| crystal | system | method | remark | result |
|---|---|---|---|---|
| amorphous In-Ga-Zn oxide (In:Ga:Zn = 3:1:2) | Zn atom (bonded to 4 O at 1.91 to 2.15 Å), defect-free, quenched sample 2 | HSE06 on r²SCAN geometries | such values missed their lab check; a learned potential made the glass | C_Q(⁶⁷Zn) 28.1 MHz |
| amorphous InGaZnO4 of low density (5.24 g/cm³) | Zn atom (with a share of the trapped electrons; neighbours O at 1.91 and 2.03 Å; nearest metal Ga at 2.51 Å; 1.72 Å from the defect) at an O vacancy (charge 0; the missing O was bonded to 2 In, 1 Ga and 1 Zn; nearest metals Ga at 1.6 Å, Zn at 1.7 Å, In at 2.5 Å, In at 3.2 Å and Ga at 3.8 Å) | LAK on r²SCAN geometries | such values missed their lab check; a learned potential made the glass | C_Q(⁶⁷Zn) 40.8 MHz; electric-field-gradient (EFG) asymmetry η 0.53 |
| amorphous 2:1:2 indium-gallium-zinc oxide | Zn atom (bonded to 4 O; 3.02 Å from the defect) at an O vacancy holding two H (charge 0; as two H on metals; the missing O was bonded to 2 In and 2 Zn; nearest metals In at 2.2 Å, In at 2.2 Å, Zn at 2.6 Å, Zn at 3.1 Å and In at 3.7 Å) | LAK on r²SCAN geometries | such values missed their lab check; a learned potential made the glass | C_Q(⁶⁷Zn) -22.6 MHz |
| a-In-Zn-O (cation ratio In:Zn = 1:1) | Zn atom (bonded to 4 O; 3.06 Å from the defect) at an O vacancy holding two H (charge +2; as one H on metal and a hydroxyl; the missing O was bonded to 4 In; nearest metals In at 1.9 Å, In at 2.2 Å, In at 2.3 Å, In at 2.3 Å and Zn at 3.5 Å) | r2SCAN | such values missed their lab check; a learned potential made the glass | C_Q(⁶⁷Zn) -24.2 MHz; electric-field-gradient (EFG) asymmetry η 0.14 |
| amorphous 2:1:1 indium-gallium-zinc oxide | Zn atom (bonded to 4 O; 2.69 Å from the defect) at an O vacancy (charge 0; the missing O was bonded to 2 In and 2 Zn; nearest metals In at 1.3 Å, In at 1.8 Å, Zn at 2.3 Å, Zn at 2.7 Å and Ga at 3.5 Å) | LAK on r²SCAN geometries | such values missed their lab check; a learned potential made the glass; includes a lasting rearrangement of the glass | C_Q(⁶⁷Zn) 34.0 MHz |
| a-Ga-Zn-O (cation ratio Ga:Zn = 1:2) | Zn atom (bonded to 4 O at 1.94 to 1.98 Å), pristine structure from quench run 2 | r2SCAN | such values missed their lab check; a learned potential made the glass | C_Q(⁶⁷Zn) -22.0 MHz; electric-field-gradient (EFG) asymmetry η 0.59 |
| amorphous In-Zn oxide (In:Zn = 1:5) | Zn atom (bonded to 5 O at 1.96 to 2.20 Å), defect-free, quenched sample 2 | LAK on r²SCAN geometries | such values missed their lab check; a learned potential made the glass | C_Q(⁶⁷Zn) 18.1 MHz |
| amorphous In-Ga-Zn oxide (In:Ga:Zn = 1:3:2) | Zn atom (bonded to 3 O and 1 H; to 3 O without the defect; 1.69 Å from the defect) at an O vacancy holding one H (charge +1; as H on metal; the missing O was bonded to 1 In, 1 Ga and 1 Zn; nearest metals Zn at 1.7 Å, Ga at 2.0 Å, In at 2.6 Å, Ga at 3.1 Å and Ga at 3.2 Å) | LAK on r²SCAN geometries | such values missed their lab check; a learned potential made the glass | C_Q(⁶⁷Zn) 24.1 MHz |